{"compound": "the first intermediate in the aqueous oxidation of the Ge-Si bond of Ge(SiH3)(OH)F-SiH3 (a cluster model of SiGe) by H2O2", "system": "3 further explicit waters, etchant at 1 mol/L, multistep oxidation; at this point: with the bond whole", "method": "ωB97M-V/SMD//B3LYP-D4", "Ge-Si Wiberg bond order (bond to the leaving group)": 0.55, "IAO charge on the central Ge atom [e]": 0.65, "IAO charge on the leaving Si [e]": 0.76}
{"compound": "H at an interstitial site in amorphous Ga-Sn oxide (Ga:Sn = 1:1 at. ratio)", "method": "HISS", "remark": "a learned potential made the glass; leaves out levels buried in the valence band", "site-to-site spread (SD) of the occupied H Kohn-Sham eigenvalue, charge state -1 [eV]": 0.26}
{"compound": "OH/H-terminated Si0.5Ge0.5(100) (OH on Si and H on Ge of each dimer, alternating sides along the row)", "system": "Ru atom (bonded to 4 O) of intact adsorbed RuO4, at a coverage of 0.82/nm²", "method": "r2SCAN ΔSCF on r2SCAN+rVV10 geometries", "remark": "not checked against measurements; one random arrangement of the alloy; at best metastable, as a reacted form is lower; a bond of the surface opens; less sure, as electrons probably drifted into a level that the hole pulls down; less sure for a transition metal in a compound", "Ru 3d5/2 binding energy shift relative to Ru bonded to 4 O in gas-phase RuO4 [eV]": -6.96, "final-state contribution to the Ru 3d5/2 core-level shift relative to Ru bonded to 4 O in gas-phase RuO4 [eV]": -3.17}
{"compound": "gaseous CF3SF5", "system": "name: trifluoromethylsulfur pentafluoride", "method": "G0W0@ωB97X-D3(BJ)//ωB97X-D3(BJ)", "negative of the energy of occupied level 7 relative to vacuum, counted from the highest, degenerate levels grouped [eV]": 19.4}
{"compound": "amorphous phase of In-Ga-Zn-O with 1:2:1 cation stoichiometry", "system": "O atom (bonded to 3 In and 1 Ga; 2.67 Å from the defect) at interstitial H (charge -1; as H on metal; nearest metals Ga at 1.6 Å, Ga at 2.7 Å, Zn at 2.7 Å, Zn at 3.0 Å and Zn at 3.3 Å)", "method": "r2SCAN meta-GGA", "remark": "not checked against measurements; a learned potential made the glass; usually not the lowest form at this charge; without the cell's charged background, about 0.2 eV higher per unit of positive charge; with the core hole its sign may differ", "initial-state ΔBE(O 1s) vs. the O mean in the defect-free film [eV]": -0.47, "O 1s binding energy shift in the initial-state approximation, relative to the same atom without the defect [eV]": -0.47}
{"compound": "SiO2 on Si0.75Ge0.25(110) pseudomorphic to Si", "system": "Si dangling bond (backed by three Si, a centre of the Pb family) near the interface, 0.7 Å into the Si0.75Ge0.25 from interface 2, total charge -1, reaction: Si-H → H in one of that atom's back bonds", "method": "r2SCAN + transition-state theory with a kT/h prefactor", "remark": "one path at one site in one model; a carrier stays in the bands, so the reacting atoms have another charge; the same calculation in HSE06 missed its lab check", "log10 of the forward rate constant (s⁻¹) from the ZPE-corrected barrier at 125 °C": -11.1, "log10 of the forward rate constant (s⁻¹) from the ZPE-corrected barrier at 400 °C": -1.1}
{"compound": "the reaction HI* → H* + I* on Ir(111) precovered with 1.9 (MeCp) per nm²", "system": "1.61 nm² cell", "method": "r2SCAN+rVV10//rev-vdW-DF2", "remark": "not checked against measurements", "reaction energy relative to isolated adsorbed species, without coadsorbate interactions [eV]": -1.97}
{"compound": "otherwise H-covered Ge(001)-2×1", "system": "reaction I* + H* → HI(g) (recombinative desorption) at neighbouring atoms of two dimers in one row (Ge-I and Sn-H), 2.56 nm² cell", "method": "HSE06-D3(BJ)//r2SCAN+rVV10 with a ωB97M-V cluster correction", "remark": "r2SCAN+rVV10 missed its lab check on barriers; no saddle was found", "forward activation energy [eV]": 2.42}
{"compound": "magnesium oxide", "system": "nearest-neighbor Al_{Mg}–Ga_{Mg} pair, most favourable atomic arrangement for each defect charge", "method": "r2SCAN meta-GGA", "remark": "the pair may not be bound; not checked against measurements", "minimum principal component of the elastic dipole tensor, charge state +2, Fermi level at the valence band maximum (positive for expansion) [eV]": -2.6, "middle of the three eigenvalues of the elastic dipole P, charge state q = +2, Fermi level pinned at the VBM, P > 0 for expansion [eV]": -2.4, "maximum eigenvalue of the elastic dipole tensor Pij for q = +2 and EF = E_VBM (positive = expansive) [eV]": -1.4}
{"compound": "surface reaction SiH4* → SiH3* + H* on the (111) face of NiSi with mixed Ni–Si termination and 1.9 preadsorbed OCH(CH3)CH2N(CH3)2 per nm²", "system": "1.54 nm² cell, dmap: 1-dimethylamino-2-propoxide", "method": "rev-vdW-DF2", "remark": "this method missed its lab check on clean surfaces' barriers; an adsorbed state may be short-lived; the layer has a lower arrangement that the search missed", "activation barrier relative to the adsorbed reactant [eV]": 0.40}
{"compound": "aluminum nitride", "system": "nearest-neighbor Ge_{Al}–Zr_{Al} pair, charge +1, spin 1/2, about Cs symmetry, nucleus: Al with 4 N at 1.87 to 1.92 Å, 2.94 Å from the atom with the most spin, mean of 2 alike", "method": "DD-PBE0 on HSE06 geometries", "remark": "this charge is never the stable one", "²⁷Al CQ [MHz]": -4.52, "spin density integrated over the atom's Voronoi cell [electrons]": 0.013}
{"compound": "a-Al2O3 with F (reconstructed)", "system": "recoil ejection of AlF from the surface, Al at z_top − 2.99 Å (z_top = highest atom), AlF kicked as one unit along the outward normal with its shared ligands, bonded to the surface via 4 Al-O, 1 Al-F and 1 F-Al, A = 1.11 nm², T = 0 K, 21.05 eV recoil, single trajectory, fragment = kicked atoms + ligands that went with them − any that came off", "method": "r2SCAN molecular dynamics", "remark": "a learned potential made the glass", "total on-site magnetic moment of the departing fragment's atoms at 5.82 fs [μ_B]": 0.00, "total on-site magnetic moment of the departing fragment's atoms at 12.01 fs [μ_B]": 0.00, "total on-site magnetic moment of the departing fragment's atoms at 17.57 fs [μ_B]": 0.00, "total on-site magnetic moment of the departing fragment's atoms at 24.92 fs [μ_B]": 0.00, "total on-site magnetic moment of the departing fragment's atoms at 33.44 fs [μ_B]": 0.00, "total on-site magnetic moment of the departing fragment's atoms at 44.22 fs [μ_B]": 0.14}